formula & space group & theory & formation energy from the elements [eV atom⁻¹] \\
\hline
CdAg$_{2}$SiTe$_{4}$ & I-42m, tetragonal & vdW-DF-C09 & 0.03 \\
Ti$_{3}$Si & Pm-3m, cubic & LDA & -0.50 \\